{"formula": "hexagonal Zr₇HfN₈", "sg": "P6̄m2", "case": "point defect S_N (site 1 of 4), 12.5% S doping", "xc": "r2SCAN+rVV10", "density of states within about 0.4 eV of the Fermi energy [states/eV per atom]": 0.300}
{"formula": "Mg7In2Ga", "sg": "P3m1", "case": "neutral In vacancy (8-fold site), 40-atom cell, from the pure elements", "xc": "PBEsol", "ΔE_f [eV]": 1.11}
{"formula": "perovskite scandium chromite", "case": "(001) slab, slab thickness = 5.0 Å", "xc": "PBEsol+DMFT", "remark": "not the ground state", "largest long-lived d-shell local moment in the paramagnetic state [μ_B]": 2.856, "largest equal-time local magnetic moment of any d shell [μ_B]": 3.009}
{"formula": "monoclinic Ge₅Si", "sg": "P2₁/m", "xc": "WC", "remark": "doubtful: it includes the strain energy of another functional's geometry", "ΔE_f [eV per atom]": 0.01}